Calculated properties

A neutral Te antisite on the Se site in a sheet of Sb2SeTe2 (supercell of 20 atoms) was studied in rVV10 (remark: doubtful), where its E_vac − E_CBM equals 4.66 eV.
Within HSE06 hybrid DFT, the (010) surface of FrAsH (C2/m) (11.5 Å film) is found to have an E_vac − E_CBM of 1.67 eV.
a (11-20)-oriented K2CuCoH6 surface (P-3m1) (11.1 Å thick layer) was studied in DFT-LDA, where its E_vac − E_CBM equals 2.52 eV.
Within GGA-PBEsol, a (11-20)-oriented Ti2Fe3Sb2 surface (R3m) (4.2 Å thick layer) is found to have an E_vac − E_CBM of 4.04 eV.